DFT results

ωB97M-V//r2SCAN+rVV10 gives the reaction Hf* + 4 F* + PEt3(g) → Hf vacancy + HfF4(PEt3)(g) at a top Hf atom (originally bonded to 6 F; already out on the surface, 6.3 Å from its lattice site) on fluorinated monoclinic HfO2(-111) surface at a F coverage of 18.3 nm⁻² (on a reconstructed surface, cell area 1.31 nm²) (remark: not checked against measurements; the surface has many rebuilt forms, and lower ones may exist; the surface is metastable, as it has a lower form) a ΔE_rxn per atom removed (overall reaction) of 1.58 eV.
rev-vdW-DF2//r2SCAN+rVV10 predicts that the reaction Ni* + 2 F* + SiH4(g) → Ni vacancy + NiHF(g) + SiH3F(g) at a top Ni atom (originally bonded to 5 F) on NiF2(110) (1.20 nm² cell) (remark: r2SCAN+rVV10 missed its lab check on which materials etch; a structure isn't fully relaxed; its electronic state is in doubt) has a ΔE_rxn per atom removed (overall reaction) of 4.09 eV.
HSE06-D3(BJ)//r2SCAN+rVV10 predicts that the reaction Ga* + 3 F* + 3 NH3(g) → Ga vacancy + Ga(NH2)3(g) + 3 HF(g) at a top Ga atom (originally bonded to 5 F) on GaF3(01-12) surface at its five-coordinated site (surface unit cell of 2.01 nm²) (remark: r2SCAN+rVV10 missed its lab check on which materials etch) has a ΔE_rxn per atom removed (overall reaction) of 5.48 eV.
HSE06-D3(BJ)//r2SCAN+rVV10 gives the etch reaction HfF4(s) + 4 H2O(g) → Hf(OH)4(g) + 4 HF(g) of bulk HfF4 (C2/c) (remark: only r2SCAN+rVV10 has a lab check's verdict) a ΔE_rxn per atom removed (overall reaction) of 4.50 eV.
ωB97M-V//r2SCAN+rVV10 gives the reaction Al* + 3 F* + 3 HI(g) → Al vacancy + AlI3(g) + 3 HF(g) at a top Al atom (originally bonded to 5 F) on α-AlF3 (11-20) (surface unit cell of 1.39 nm²) (remark: r2SCAN+rVV10 missed its lab check on which materials etch) a ΔE_rxn per atom removed (overall reaction) of 5.02 eV.
ωB97M-V//r2SCAN+rVV10 predicts that the reaction Y* + 3 CH3COOH(g) → Y vacancy holding 3 H + Y(CH3COO)3(g) at a top Y atom (originally bonded to 5 O) on bare bixbyite-type Y2O3(111) (surface unit cell of 1.94 nm²) (remark: r2SCAN+rVV10 missed its lab check on which materials etch) has a ΔE_rxn per atom removed (overall reaction) of -0.95 eV.
ωB97M-V//r2SCAN+rVV10 predicts that the reaction Zr* + 4 F* + 3 Hdmae(g) → ZrF(dmae)3(g) + 3 HF(g) (dmae = 2-dimethylaminoethoxide) at the added Zr atom (originally bonded to 6 F) on β-ZrF4(100) with one added ZrF4 unit (1.54 nm² cell) (remark: r2SCAN+rVV10 missed its lab check on which materials etch) has a ΔE_rxn per atom removed (overall reaction) of 1.97 eV.
r2SCAN+rVV10 predicts that the reaction Cu* + 2 Cl* + 2 PF3(g) → Cu vacancy + CuCl2(PF3)2(g) at a top Cu atom (originally bonded to 4 Cl) on (001) facet of CuCl2 (surface unit cell of 1.67 nm²) (remark: not checked against measurements; a lower magnetic state may exist) has a ΔE_rxn per atom removed (overall reaction) of 2.15 eV.
r2SCAN+rVV10 gives the reaction Mn* + 2 Cl* + 2 NH3(g) → Mn vacancy + Mn(NH2)2(g) + 2 HCl(g) at a top Mn atom (originally bonded to 5 Cl) on MnCl2(10-14) (1.58 nm² cell) (remark: this method missed its lab check on which materials etch) a ΔE_rxn per atom removed (overall reaction) of 5.55 eV.
HSE06-D3(BJ)//r2SCAN+rVV10 gives the reaction Ba* + 2 F* + 2 HCl(g) → Ba vacancy + BaCl2(g) + 2 HF(g) at a top Ba atom (originally bonded to 7 F) on BaF2(111) (1.48 nm² cell) (remark: r2SCAN+rVV10 missed its lab check on which materials etch) a ΔE_rxn per atom removed (overall reaction) of 5.26 eV.
ωB97M-V//r2SCAN+rVV10 gives the etch reaction CaF2(s) + 2 HBr(g) → CaBr2(g) + 2 HF(g) of solid CaF2 (Fm-3m) (remark: only r2SCAN+rVV10 has a lab check's verdict) a ΔE_rxn per atom removed (overall reaction) of 3.85 eV.
RPBE//r2SCAN+rVV10 predicts that the etch reaction CoF2(s) + 2 Hacac(g) → Co(acac)2(g) + 2 HF(g) of solid CoF2 (P42/mnm) (remark: only r2SCAN+rVV10 has a lab check's verdict; another spin state is close in energy) has a ΔE_rxn per atom removed (overall reaction) of 0.46 eV.
rev-vdW-DF2//r2SCAN+rVV10 predicts that the reaction Sc* + 3 F* + Hacnac(g) → Sc vacancy + ScF2(acnac)(g) + HF(g) (acnac = 4-iminopent-2-en-2-olate) at a top Sc atom (originally bonded to 5 F) on ScF3(100) surface at its five-coordinated site (surface unit cell of 1.62 nm²) (remark: r2SCAN+rVV10 missed its lab check on which materials etch; includes a rearrangement of the surface; the vacancy's form may be peculiar to r2SCAN+rVV10) has a ΔE_rxn per atom removed (overall reaction) of 4.52 eV.
rev-vdW-DF2//r2SCAN+rVV10 gives the reaction Hf* + 4 F* + 4 CH3OH(g) → Hf vacancy + Hf(OCH3)4(g) + 4 HF(g) at a top Hf atom (originally bonded to 6 F) on amorphous HfF4 (1.39 nm² cell) (remark: r2SCAN+rVV10 missed its lab check on which materials etch; one site of one small amorphous model) a ΔE_rxn per atom removed (overall reaction) of 4.00 eV.
HSE06-D3(BJ)//r2SCAN+rVV10 predicts that the reaction Sn* + 4 F* + 2 HI(g) → Sn vacancy + SnF2I2(g) + 2 HF(g) at a top Sn atom (originally bonded to 5 O and 1 F) on fluorinated rutile SnO2(110) slab with 9.3 surface F per nm² (surface unit cell of 1.29 nm²) (remark: r2SCAN+rVV10 missed its lab check on which materials etch; sensitive to the slab's thickness) has a ΔE_rxn per atom removed (overall reaction) of 4.10 eV.
HSE06-D3(BJ)//r2SCAN+rVV10 predicts that the etch reaction 1/2 Cr2O3(s) + 3 CH3COOH(g) → Cr(CH3COO)3(g) + 1.5 H2O(g) of solid Cr2O3 (R-3c) (remark: only r2SCAN+rVV10 has a lab check's verdict; the last uptake includes an O atom's return to its site) has a ΔE_rxn per atom removed (overall reaction) of 0.59 eV.
rev-vdW-DF2//r2SCAN+rVV10 gives the etch reaction NiCl2(s) + Hacnac(g) → NiCl(acnac)(g) + HCl(g) (acnac = 4-iminopent-2-en-2-olate) of bulk NiCl2 (R-3m) (remark: only r2SCAN+rVV10 has a lab check's verdict; another spin state is close in energy) a ΔE_rxn per atom removed (overall reaction) of 1.75 eV.
r2SCAN+rVV10 predicts that the reaction Si* + 4 Htfac(g) → Si vacancy holding 4 H + Si(tfac)4(g) (tfac = trifluoroacetylacetonate) at a top Si atom (originally bonded to 4 O) on amorphous SiO2 with 1.4 free OH per nm² (surface unit cell of 1.45 nm²) (remark: this method missed its lab check on which materials etch; a state may be metastable; another Si also takes a fifth neighbour, which the equation doesn't show; one patch of a glass that a learned potential made; the site is in a strained three-membered ring; the surface is metastable, as it has a lower form) has a ΔE_rxn per atom removed (overall reaction) of -1.56 eV.
rev-vdW-DF2//r2SCAN+rVV10 gives the etch reaction 1/2 Ga2O3(s) + 3 HCl(g) + N2H4(g) → GaCl3(N2H4)(g) + 1.5 H2O(g) of solid Ga2O3 (C2/m) (remark: only r2SCAN+rVV10 has a lab check's verdict) a ΔE_rxn per atom removed (overall reaction) of -1.57 eV.